DFT results

Compound; System; Method; Remark; Vertical ionization potential [eV]; IP_ad [eV]; EA_vert [eV]; Adiabatic electron affinity E_ea [eV]; Vertical detachment energy of the anion [eV]
gaseous XeF2; name: xenon difluoride; CCSD(T)//ωB97X-D3(BJ); not checked against measurements; 12.39; 12.36; 0.49; 2.30; 4.28
gaseous HfBr(NMe2)2; name: bromobis(dimethylamido)hafnium; PBE0-D3(BJ)//ωB97X-D3(BJ); not checked against measurements; 6.14; 5.95; 0.31; 0.39; 0.55